Simulation summary

the reaction H2O* → OH* + H* on Ir(111) precovered with 3.1 acac per nm², 1.61 nm² cell, acac: acetylacetonate by rev-vdW-DF2 (remark: this method missed its lab check on clean surfaces' barriers; the layer rearranges into a lower form than its reference; the layer has a lower arrangement that the search missed; the barrier may be too high, as the path starts above the reactants' lowest state; counts from the reactant's rearranged layer; the top may be too high, as its layer is in a higher form than the reactant's; the search may have missed a lower arrangement of the layer) → activation barrier relative to the adsorbed reactant 1.02 eV